## m-HfO$_2$, bromine replacing oxygen (BrO), O site with 3 Hf ligands, mean bond length 2.08 Å, net spin moment 1 μB when the charge is +2 and 0 μB when it is +1
r2SCAN meta-GGA results
remark: it has rearranged away from the named sites; one charge is never the lowest (negative U); from an extrapolated curve; such barriers missed their lab check, and real ones can be far lower
classical capture barrier from the configuration-coordinate curves (electron capture at charge +2): 1.93 eV

## β-Si$_3$N$_4$ [P6$_3$/m, no. 176], chromium replacing silicon (CrSi), net spin moment: 3 μB for charge -1, 4 μB for charge -2
r2SCAN meta-GGA results
remark: such barriers missed their lab check, and real ones can be far lower
classical capture barrier from the configuration-coordinate curves (electron capture at charge -1): 0.13 eV
Marcus capture barrier (electron capture at charge -1): 0.10 eV

## α-quartz SiO$_2$ [P3$_2$21, no. 154], carbon in an interstitial position (C$_{i}$), net spin moment: 1 μB for charge +1, 0 μB for charge 0
r2SCAN meta-GGA results
remark: one charge is never the lowest (negative U); the same atoms are lower as another defect; such barriers missed their lab check, and real ones can be far lower
classical capture barrier from the configuration-coordinate curves (hole capture at charge 0): 0.14 eV
Marcus capture barrier (hole capture at charge 0): 0.08 eV

## monoclinic Ga$_2$O$_3$, tellurium replacing oxygen (TeO), O site with 3 Ga ligands, mean bond length 1.91 Å, net spin moment 0 μB when the charge is +2 and 1 μB when it is +1
HSE06 hybrid DFT results
remark: a lower electronic state was found; one charge is never the lowest (negative U); one vibration describes it poorly; the host also self-traps holes; such barriers missed their lab check, and real ones can be far lower
classical capture barrier from the configuration-coordinate curves (hole capture at charge +1): 0.16 eV
Marcus capture barrier (hole capture at charge +1): 0.04 eV

## diamond cubic Si, chlorine in an interstitial position (Cl$_{i}$), net spin moment: 0 μB for charge +1, 1 μB for charge 0
HISS results
remark: depends on the cell's size; from an extrapolated curve; such barriers missed their lab check, and real ones can be far lower
classical capture barrier from the configuration-coordinate curves (electron capture at charge +1): 0.02 eV

## HfZrO4 [Pc], Mg on Hf's site, net spin 0 μB at charge 0 and 1 μB at charge -1
DD-r2SCAN results
remark: the same atoms are lower as another defect; one charge is never the lowest (negative U); one vibration describes it poorly; from an extrapolated curve; such barriers missed their lab check, and real ones can be far lower
classical capture barrier from the configuration-coordinate curves (electron capture at charge 0): 0.00 eV
Marcus capture barrier (electron capture at charge 0): 0.03 eV

## indium gallium zinc oxide InGaZnO$_4$ [P2/m, no. 10], selenium replacing oxygen (SeO), with an ordered cation distribution, O site with local environment 2 Ga + 2 Zn, mean neighbour distance 2.03 Å, net spin moment 1 μB when the charge is +3 and 0 μB when it is +2, in a metastable geometry when it is +3
HISS results
remark: one charge is never the lowest (negative U); the carrier changes its orbital on the way; such barriers missed their lab check, and real ones can be far lower
classical capture barrier from the configuration-coordinate curves (electron capture at charge +3): 0.86 eV
Marcus capture barrier (electron capture at charge +3): 1.28 eV
classical capture barrier from the configuration-coordinate curves (hole capture at charge +2): 0.17 eV
Marcus capture barrier (hole capture at charge +2): 0.17 eV

## 4H-SiC, beryllium replacing carbon (BeC), at a cubic (k) C lattice site, total spin moment 2 μB in the 0 charge state and 1 μB in the -1 charge state
HISS results
remark: the same atoms are lower as another defect; the spin is unsure; from an extrapolated curve; such barriers missed their lab check, and real ones can be far lower
classical capture barrier from the configuration-coordinate curves (electron capture at charge 0): 0.81 eV
classical capture barrier from the configuration-coordinate curves (hole capture at charge -1): 1.35 eV

## w-AlN, hydrogen in an interstitial position (H$_{i}$), M$_{tot}$ = 0 μ_B at q = +1, M$_{tot}$ = 1 μ_B at q = 0, metastable state at q = 0
r2SCAN meta-GGA results
remark: one charge is never the lowest (negative U); such barriers missed their lab check, and real ones can be far lower
classical capture barrier from the configuration-coordinate curves (hole capture at charge 0): 1.24 eV

## α-Al$_2$O$_3$, chromium replacing aluminum (CrAl), net spin moment: 1 μB for charge +2, 2 μB for charge +1
r2SCAN meta-GGA results
remark: such barriers missed their lab check, and real ones can be far lower
classical capture barrier from the configuration-coordinate curves (hole capture at charge +1): 0.22 eV

## α-GaN, cobalt replacing gallium (CoGa), net spin moment: 5 μB for charge +1, 4 μB for charge 0
r2SCAN meta-GGA results
remark: such barriers missed their lab check, and real ones can be far lower
classical capture barrier from the configuration-coordinate curves (electron capture at charge +1): 2.25 eV
classical capture barrier from the configuration-coordinate curves (hole capture at charge 0): 0.03 eV
Marcus capture barrier (hole capture at charge 0): 0.03 eV

## baddeleyite (ZrO$_2$), silicon replacing zirconium (SiZr), M$_{tot}$ = 0 μ_B at q = 0, M$_{tot}$ = 1 μ_B at q = -1, metastable state at q = -1
DD-r2SCAN results
remark: from an extrapolated curve; such barriers missed their lab check, and real ones can be far lower
classical capture barrier from the configuration-coordinate curves (electron capture at charge 0): 0.04 eV
Marcus capture barrier (electron capture at charge 0): 0.06 eV